Simulation summary

We ran HISS on H_i in amorphous InGaZnO4 with a low mass density of 4.75 g/cm³ (mean over samples) (remark: a learned potential made the glass; the activation energy is too high, to judge by measurements) and found that its Em (long-range, from the deepest site), q = +1 is 1.71 eV.